compound & space group & case & theory & remark & E_f [eV] \\
\hline
SrAs & No. 187 & V_{Sr}[0] center (site 1 of 2), 32-site supercell, μ_As at the As-rich limit & HSE06 hybrid DFT & doubtful: it includes the strain energy of another functional's geometry & 2.16 \\
MgGeNb2O8 & No. 8 & Mg_{i}[0] center, 36-atom supercell, referenced to the pure elements & r2SCAN meta-GGA & - & -0.24 \\
YRuRh2C & No. 123 & Ru_{Rh}[0] center, 30-atom supercell, referenced to the pure elements & r2SCAN meta-GGA & - & 0.40 \\
ZrAg3S4 & No. 215 & Ag_{Zr}[0] center, 32-atom supercell, referenced to the pure elements & SevenNet-0 (machine-learned potential) & - & 6.78 \\
Mo4S5Se3 & No. 156 & V_{Mo}[0] center (site 4 of 4), 36-atom supercell, referenced to the pure elements & r2SCAN meta-GGA & doubtful: it includes the strain energy of another functional's geometry & 5.87 \\
MoPt9In2 & P4/mmm & neutral Pt vacancy (site 3 of 4), 24-atom cell, from the pure elements & DFT (PBEsol) & - & 1.24 \\
Sc4InAlN6 & No. 10 & V_{Sc}[0] center (site 1 of 2), 24-atom supercell, referenced to the pure elements & r2SCAN meta-GGA & - & 9.63 \\
LiCNS & No. 62 & C_{S}[0] center, 32-atom supercell, referenced to the pure elements & PBEsol+D3(BJ) & doubtful: it includes the strain energy of another functional's geometry & 5.05 \\
SrPbTeO6 & P312 & neutral Te interstitial, 27-atom cell, from the pure elements & HSE06 hybrid DFT & - & 2.50 \\
Ru8GeSi7 & No. 123 & V_{Si}[0] center (site 1 of 5), 32-atom supercell, referenced to the pure elements & optB88-vdW & doubtful: it includes the strain energy of another functional's geometry & 0.84 \\
ZrVPt6 & No. 123 & Vac_{Zr}[0] center, 32-atom supercell, referenced to the pure elements & DFT (PBEsol) & - & 3.96 \\
CuZn2WO6 & No. 1 & V_{Zn}[0] center (5-fold site), 30-atom supercell, referenced to the pure elements & AM05 & doubtful: it includes the strain energy of another functional's geometry & 3.76 \\
W2S3Se & No. 44 & O_{i}[0] center, 24-atom supercell, referenced to the pure elements & rVV10 & - & -0.08 \\
Hg2TeBr3 & No. 14 & Li_{i}[0] center, 24-atom supercell, referenced to the pure elements & r2SCAN meta-GGA & doubtful: it includes the strain energy of another functional's geometry & -1.62 \\
InGa2Al3P6 & No. 156 & V_{Al}[0] center (site 3 of 3), 48-atom supercell, referenced to the pure elements & r²SCAN+rVV10 & - & 5.11 \\
Ca3YAl8 & P3m1 & neutral Ca vacancy (next to 12 Al, 3 Ca and 1 Y), 36-atom cell, from the pure elements & r²SCAN-L & doubtful: it includes the strain energy of another functional's geometry & 1.76 \\
In3GaS4 & Pm & neutral S vacancy (site 4 of 4), 32-atom cell, from the pure elements & DFT-LDA & doubtful: it includes the strain energy of another functional's geometry & 2.68 \\
Ta13Nb3 & Amm2 & neutral Ta vacancy (site 5 of 7), 32-atom cell, Nb-rich & DFT (PBEsol) & - & 3.00 \\
Hf3ZrS5Te3 & No. 6 & V_{S}[0] center (site 1 of 5), 24-atom supercell, referenced to the pure elements & HSE06+D3(BJ) & doubtful: it includes the strain energy of another functional's geometry & 4.93 \\
Ca2Ag3AlSn4 & No. 115 & V_{Ca}[0] center, 30-atom supercell, referenced to the pure elements & PET-OMat-S (machine-learned potential) & - & 2.29 \\
CaMg2Cu4 & No. 139 & V_{Cu}[0] center, 28-atom supercell, referenced to the pure elements & AM05 & doubtful: it includes the strain energy of another functional's geometry & 0.71 \\
Ca2CoNi3P4 & P-4m2 & neutral Ca vacancy, 40-atom cell, from the pure elements & HSE06 hybrid DFT & doubtful: it includes the strain energy of another functional's geometry & 3.36 \\
TiW6 & No. 166 & V_{Ti}[0] center, 28-site supercell, μ_Ti at the Ti-rich limit & r²SCAN+SOC & - & 4.40 \\
PdNb2S6 & No. 12 & V_{S}[0] center (site 1 of 3), 27-atom supercell, referenced to the pure elements & SevenNet-0 (machine-learned potential) & doubtful: it includes the strain energy of another functional's geometry & 1.44 \\
NbWS2Se2 & No. 156 & V_{Nb}[0] center (next to 6 Se), 48-atom supercell, referenced to the pure elements & PET-OMAD-S (machine-learned potential) & doubtful: it includes the strain energy of another functional's geometry & 4.48 \\
Hg7Se3Te4 & No. 8 & V_{Hg}[0] center (site 4 of 7), 42-atom supercell, referenced to the pure elements & DFT-LDA & doubtful: it includes the strain energy of another functional's geometry & 1.89 \\
RbAuCdS2 & No. 54 & Au_{Cd}[0] center, 40-atom supercell, referenced to the pure elements & r2SCAN meta-GGA & - & 2.14 \\
Al6PAs3Sb2 & No. 6 & P_{As}[0] center (site 1 of 3), 24-atom supercell, referenced to the pure elements & LAK & doubtful: it includes the strain energy of another functional's geometry & -0.30 \\
Sr2Ir5Ge4 & No. 69 & V_{Sr}[0] center, 33-atom supercell, referenced to the pure elements & DFT (PBEsol) & - & 3.55 \\
TaNi14Ga & P4/mmm & neutral Ni vacancy (site 2 of 5), 32-atom cell, from the pure elements & PET-OMat-S (machine-learned potential) & - & 1.25 \\
CsAsH & No. 12 & V_{As}[0] center, 54-atom supercell, referenced to the pure elements & DFT-LDA & - & 2.23 \\
V3Pd5 & Cmmm & neutral Pd vacancy (site 3 of 3), 32-atom cell, V-rich & r2SCAN meta-GGA & doubtful: the cells may be in different spin or electronic states, so their differences needn't come from the stated change & 1.04 \\